Computed values

In$_{3}$NPAs (Cm, no. 8), S at the P position (site 1 of 2), 1/6 substitution by MACE-MPA-0 (machine-learned potential) => ΔE$_{sub}$ -0.47 eV
Al$_{3}$Ga$_{4}$P$_{7}$ (Imm2, no. 44), Ge at the Ga position (site 1 of 2), 1/8 substitution by MACE-MPA-0 (machine-learned potential) => ΔE$_{sub}$ 1.27 eV
Al$_{5}$Ga$_{5}$CdO$_{16}$ (Cm, no. 8), Sn at the Ga position (site 3 of 4), 1/5 substitution by r²SCAN+D3(BJ) => ΔE$_{sub}$ 3.16 eV
AlY$_{3}$O (R-3m, no. 166), Sn at the Al position, 1/7 substitution by DFT-HSE06 => ΔE$_{sub}$ -0.44 eV
KCuS (Pnma), Ni substituting for Cu, 1 in 8 by DFT-PBEsol => ΔE$_{sub}$ 0.75 eV
Al$_{3}$Pt$_{2}$ (P-3m1, no. 164), Mg at the Pt position, 1/18 substitution by DFT-r2SCAN => ΔE$_{sub}$ 3.28 eV
MnFeCo2Ni4 (P4mm), Ag substituting for Ni (next to 4 Co, 4 Fe and 4 Ni), 1 in 16 by r²SCAN+rVV10 (remark: doubtful: it includes the strain energy of another functional's geometry) => ΔE$_{sub}$ 1.43 eV
Pd$_{6}$TaTe (P4/mmm, no. 123), Pt at the Pd position (next to 8 Pd and 4 Ta), 1/24 substitution by DFT-PBEsol => ΔE$_{sub}$ -0.26 eV
AlCoIrTi (P4mm, no. 99), Ni at the Ir position, 1/8 substitution by DFT-r2SCAN => ΔE$_{sub}$ 0.85 eV
Sn$_{3}$In$_{3}$Au$_{4}$ (P3m1, no. 156), Ag at the Au position (site 1 of 4), 1/12 substitution by DFT-PBEsol => ΔE$_{sub}$ 0.55 eV
SnGe2Si4 (P1), Sb substituting for Sn (next to 1 Ge, 1 Si and 2 Sn), 1 in 4 by MACE-MPA-0 (machine-learned potential) => ΔE$_{sub}$ -0.03 eV
Al$_{5}$CuNi$_{6}$ (C2/m, no. 12), Rh at the Ni position (next to 7 Al, 1 Cu and 6 Ni), 1/12 substitution by DFT-HSE06 => ΔE$_{sub}$ -0.99 eV
Bi$_{2}$MgO$_{6}$ (P4$_{2}$/mnm, no. 136), Li at the Bi position, 1/8 substitution by DFT-PBEsol (remark: doubtful: the cell isn't fully relaxed) => ΔE$_{sub}$ 6.17 eV
fergusonite NbYO$_{4}$ (C2/c, no. 15), Br at the O position (4-fold site), 1/16 substitution by SevenNet-0 (machine-learned potential) => ΔE$_{sub}$ 4.57 eV
TaLaO$_{4}$ (Cmc2$_{1}$, no. 36), Cu at the Ta position, 1/4 substitution by MS2 (remark: doubtful: it includes the strain energy of another functional's geometry) => ΔE$_{sub}$ 11.28 eV
Sn$_{2}$Ga$_{3}$PtCa$_{3}$ (P31m, no. 157), In at the Sn position, 1/6 substitution by DFT-r2SCAN => ΔE$_{sub}$ 0.51 eV